Calculated properties

rev-vdW-DF2 predicts that surface-bound Co(CH3C(O)CC(CH3)O) on CoSi2 (110), Co/Si-terminated has a length of the longest Co-C bond within the adsorbed species of 2.30 Å.